DFT results

cubic Y2O3 (space group Ia-3), Ge on Y's site next to Si on Y's site, in its lowest form at each charge by HSE06 (remark: not checked against measurements) => formation energy relative to the unstrained crystal at -1.5% hydrostatic volume strain, charge +2, Fermi energy at the valence band edge -322 meV, formation energy relative to the unstrained crystal at +1.5% hydrostatic volume strain, charge +2, Fermi energy at the valence band edge 291 meV, E_f(ε) − E_f(0) for charge state q = +2 with EF at the VBM, biaxial strain ε = -2% in the (001) plane, most favorable orientation -586 meV, E_f(ε) − E_f(0) for charge state q = +2 with EF at the VBM, biaxial strain ε = +2% in the (001) plane, most favorable orientation 244 meV, E_form(ε = -1%) − E_form(ε = 0), uniaxial σ ∥ [110], q = +2, EF = EV, lowest-energy orientation -131 meV, E_form(ε = +1%) − E_form(ε = 0), uniaxial σ ∥ [110], q = +2, EF = EV, lowest-energy orientation -7 meV
4H-SiC (space group P6_3mc, No. 186), Mg_Si-B_Si pair, most favourable atomic arrangement for each defect charge by HSE06 (remark: the spin is unsure; not checked against measurements) => formation energy relative to the unstrained crystal at -1.5% hydrostatic volume strain, charge -1, Fermi energy at the valence band edge 18 meV, formation energy relative to the unstrained crystal at +1.5% hydrostatic volume strain, charge -1, Fermi energy at the valence band edge -23 meV, formation enthalpy change of the defect in charge state -1 with -2% equibiaxial strain in the (001) plane, Fermi energy at the valence-band edge -162 meV, formation enthalpy change of the defect in charge state -1 with +2% equibiaxial strain in the (001) plane, Fermi energy at the valence-band edge -142 meV, E_form(ε = -1%) − E_form(ε = 0), uniaxial σ ∥ [100], q = -1, EF = EV, lowest-energy orientation -102 meV, E_form(ε = +1%) − E_form(ε = 0), uniaxial σ ∥ [100], q = -1, EF = EV, lowest-energy orientation -53 meV
baddeleyite (ZrO2), V_O-Sr_Zr pair, most favourable atomic arrangement for each defect charge by HSE06 (remark: the supercell may bias an open shell's anisotropy; not checked against measurements) => formation energy relative to the unstrained crystal at -1.5% hydrostatic volume strain, charge -1, Fermi energy at the valence band edge 149 meV, formation energy relative to the unstrained crystal at +1.5% hydrostatic volume strain, charge -1, Fermi energy at the valence band edge -149 meV, formation enthalpy change of the defect in charge state -1 with -2% equibiaxial strain in the (001) plane, Fermi energy at the valence-band edge 395 meV, formation enthalpy change of the defect in charge state -1 with +2% equibiaxial strain in the (001) plane, Fermi energy at the valence-band edge -367 meV, change in defect formation energy at -1% strain under uniaxial stress along [100], charge state -1, Fermi level at the VBM 63 meV, change in defect formation energy at +1% strain under uniaxial stress along [100], charge state -1, Fermi level at the VBM -74 meV
monoclinic Ga2O3, Zn_Ga-Mg_Ga pair, most favourable atomic arrangement for each defect charge by HSE06 (remark: the pair may not be bound; not checked against measurements) => formation energy relative to the unstrained crystal at -1.5% hydrostatic volume strain, charge -2, Fermi energy at the valence band edge 115 meV, formation energy relative to the unstrained crystal at +1.5% hydrostatic volume strain, charge -2, Fermi energy at the valence band edge -119 meV, formation enthalpy change of the defect in charge state -2 with -2% equibiaxial strain in the (001) plane, Fermi energy at the valence-band edge 193 meV, formation enthalpy change of the defect in charge state -2 with +2% equibiaxial strain in the (001) plane, Fermi energy at the valence-band edge -445 meV, change in defect formation energy at -1% strain under uniaxial stress along [100], charge state -2, Fermi level at the VBM 26 meV, change in defect formation energy at +1% strain under uniaxial stress along [100], charge state -2, Fermi level at the VBM -31 meV
rhombohedral AlLaO3 (space group R-3c, No. 167), Si_Al-N_O pair, most favourable atomic arrangement for each defect charge by HSE06 (remark: rough, as the host's stress is far from linear; not checked against measurements) => change in defect formation energy at -1.5% volumetric strain under hydrostatic deformation, charge state 0 -56 meV, change in defect formation energy at +1.5% volumetric strain under hydrostatic deformation, charge state 0 55 meV, change in defect formation energy at +2% biaxial strain in the (001) plane for charge state 0 138 meV, change in defect formation energy at -1% strain under uniaxial stress along [100] for charge state 0, most favorable orientation -48 meV, change in defect formation energy at +1% strain under uniaxial stress along [100] for charge state 0, most favorable orientation 4 meV
wurtzite zinc oxide (space group #186), substitutional Tc on the Zn site, lowest-energy configuration for each charge state by HSE06 (remark: not checked against measurements) => formation energy relative to the unstrained crystal at -1.5% hydrostatic volume strain, charge +1, Fermi energy at the valence band edge 139 meV, formation energy relative to the unstrained crystal at +1.5% hydrostatic volume strain, charge +1, Fermi energy at the valence band edge -140 meV, formation enthalpy change of the defect in charge state +1 with -2% equibiaxial strain in the (001) plane, Fermi energy at the valence-band edge 401 meV, formation enthalpy change of the defect in charge state +1 with +2% equibiaxial strain in the (001) plane, Fermi energy at the valence-band edge -397 meV, E_form(ε = -1%) − E_form(ε = 0), uniaxial σ ∥ [100], q = +1, EF = EV, lowest-energy orientation 59 meV, E_form(ε = +1%) − E_form(ε = 0), uniaxial σ ∥ [100], q = +1, EF = EV, lowest-energy orientation -66 meV
wurtzite AlN (space group P6_3mc, No. 186), Mg_Al-Ca_Al pair, most favourable atomic arrangement for each defect charge by HSE06 (remark: not checked against measurements) => formation energy relative to the unstrained crystal at -1.5% hydrostatic volume strain, charge -1, Fermi energy at the valence band edge 335 meV, formation energy relative to the unstrained crystal at +1.5% hydrostatic volume strain, charge -1, Fermi energy at the valence band edge -332 meV, formation enthalpy change of the defect in charge state -1 with -2% equibiaxial strain in the (001) plane, Fermi energy at the valence-band edge 977 meV, formation enthalpy change of the defect in charge state -1 with +2% equibiaxial strain in the (001) plane, Fermi energy at the valence-band edge -1039 meV, E_form(ε = -1%) − E_form(ε = 0), uniaxial σ ∥ [100], q = -1, EF = EV, lowest-energy orientation 177 meV, E_form(ε = +1%) − E_form(ε = 0), uniaxial σ ∥ [100], q = -1, EF = EV, lowest-energy orientation -188 meV
bixbyite In2O3, Zn_In-Ge_In pair, most favourable atomic arrangement for each defect charge by HSE06 (remark: not checked against measurements) => change in defect formation energy at -1.5% volumetric strain under hydrostatic deformation, charge state 0 -233 meV, change in defect formation energy at +1.5% volumetric strain under hydrostatic deformation, charge state 0 216 meV, strain-induced change in formation energy of the defect in charge state 0, most favourable orientation, (001) biaxial strain of -2% -337 meV, strain-induced change in formation energy of the defect in charge state 0, most favourable orientation, (001) biaxial strain of +2% 243 meV, change in defect formation energy at -1% strain under uniaxial stress along [110] for charge state 0, most favorable orientation -86 meV, change in defect formation energy at +1% strain under uniaxial stress along [110] for charge state 0, most favorable orientation 25 meV
HfZrO4 (space group Pc), C on O's site next to La on Hf's site, an ordered alloy, in its lowest form at each charge by HSE06 (remark: not checked against measurements) => formation energy relative to the unstrained crystal at -1.5% hydrostatic volume strain, charge -1, Fermi energy at the valence band edge 346 meV, formation energy relative to the unstrained crystal at +1.5% hydrostatic volume strain, charge -1, Fermi energy at the valence band edge -328 meV, formation enthalpy change of the defect in charge state -1 with -2% equibiaxial strain in the (001) plane, Fermi energy at the valence-band edge 397 meV, formation enthalpy change of the defect in charge state -1 with +2% equibiaxial strain in the (001) plane, Fermi energy at the valence-band edge -362 meV, change in defect formation energy at -1% strain under uniaxial stress along [100], charge state -1, Fermi level at the VBM 88 meV, change in defect formation energy at +1% strain under uniaxial stress along [100], charge state -1, Fermi level at the VBM -82 meV
hafnon (HfSiO4), Sc_Hf, most favourable atomic arrangement for each defect charge by HSE06 (remark: not checked against measurements) => formation energy relative to the unstrained crystal at -1.5% hydrostatic volume strain, charge -1, Fermi energy at the valence band edge 26 meV, formation energy relative to the unstrained crystal at +1.5% hydrostatic volume strain, charge -1, Fermi energy at the valence band edge -34 meV, formation enthalpy change of the defect in charge state -1 with -2% equibiaxial strain in the (001) plane, Fermi energy at the valence-band edge 4 meV, formation enthalpy change of the defect in charge state -1 with +2% equibiaxial strain in the (001) plane, Fermi energy at the valence-band edge -60 meV, change in defect formation energy at -1% strain under uniaxial stress along [100], charge state -1, Fermi level at the VBM 3 meV, change in defect formation energy at +1% strain under uniaxial stress along [100], charge state -1, Fermi level at the VBM -11 meV
β-Si3N4, Si_N-Si_N pair, most favourable atomic arrangement for each defect charge by HSE06 (remark: not checked against measurements) => formation energy relative to the unstrained crystal at -1.5% hydrostatic volume strain, charge -2, Fermi energy at the valence band edge 511 meV, formation energy relative to the unstrained crystal at +1.5% hydrostatic volume strain, charge -2, Fermi energy at the valence band edge -531 meV, formation enthalpy change of the defect in charge state -2 with -2% equibiaxial strain in the (001) plane, Fermi energy at the valence-band edge 836 meV, formation enthalpy change of the defect in charge state -2 with +2% equibiaxial strain in the (001) plane, Fermi energy at the valence-band edge -1018 meV, E_form(ε = -1%) − E_form(ε = 0), uniaxial σ ∥ [100], q = -2, EF = EV, lowest-energy orientation -180 meV, E_form(ε = +1%) − E_form(ε = 0), uniaxial σ ∥ [100], q = -2, EF = EV, lowest-energy orientation -381 meV
baddeleyite-type HfO2, Sr_Hf-N_O pair, most favourable atomic arrangement for each defect charge by HSE06 (remark: not checked against measurements) => formation energy relative to the unstrained crystal at -1.5% hydrostatic volume strain, charge +3, Fermi energy at the valence band edge 254 meV, formation energy relative to the unstrained crystal at +1.5% hydrostatic volume strain, charge +3, Fermi energy at the valence band edge -294 meV, formation enthalpy change of the defect in charge state +3 with -2% equibiaxial strain in the (001) plane, Fermi energy at the valence-band edge 312 meV, formation enthalpy change of the defect in charge state +3 with +2% equibiaxial strain in the (001) plane, Fermi energy at the valence-band edge -571 meV, change in defect formation energy at -1% strain under uniaxial stress along [100], charge state +3, Fermi level at the VBM 26 meV, change in defect formation energy at +1% strain under uniaxial stress along [100], charge state +3, Fermi level at the VBM -58 meV